First-principles data

r2SCAN+rVV10 gives the (130) surface plane of Ag3Sn2Te4 [C2/c, #15] a γ_surf of 0.4 J/m².

r2SCAN+rVV10 gives the (10-12) surface plane of LiScTeSe [P3m1, #156] a γ_surf of 0.5 J/m².

r2SCAN meta-GGA predicts that the (110) surface plane of clinopyroxene NaScGe2O6 has a γ_surf of 0.9 J/m².

r2SCAN meta-GGA predicts that the (11-1) surface plane of PdAl3 [P21/m, #11] has a γ_surf of 1.1 J/m².